formula  space group  system  method  density of states within about 0.4 eV of the Fermi energy [states/eV per atom]
trigonal Si3C  P3m1  at p = 9 GPa  WC  0.302
Ti4S2Se5Te  P3m1  -  BEEF-vdW  0.435